Task: estimate the HSE06 + Boltzmann transport with a constant mean free path result for D019 SnNi₃ (r2SCAN-relaxed structure) (remark: not checked against measurements).
Answer: transverse orbital magnetoresistance Δρ/ρ (averaged over three axes, with field times mean free path at 100 T nm) 1.3 %, transverse orbital magnetoresistance Δρ/ρ (averaged over three axes, with field times mean free path at 1000 T nm) 32 %, longitudinal orbital magnetoresistance Δρ/ρ (averaged over three axes, with field times mean free path at 100 T nm) 0.78 % and longitudinal orbital magnetoresistance Δρ/ρ (averaged over three axes, with field times mean free path at 1000 T nm) 15 %